Simulation summary

PBEsol run on InAu2Bi (Pmmn) finished: Debye temperature (elastic) = 142.2 K